Calculated properties

Formula & Symmetry & Case & Functional & Result \\
\hline
tetragonal Ga$_4$AuRh$_3$La$_2$ & P$\bar{4}$m2 & neutral antisite Au on the La sublattice, periodic cell with 30 atoms & r2SCAN & N(E) within ~0.4 eV of E$_F$ 0.606 states/eV per atom \\
orthorhombic AlIn$_3$AsSb$_3$ & Amm2 & Si substituting for Al, 1/4 substitution & HSE06 & substitution energy E$_{sub}$ 1.76 eV \\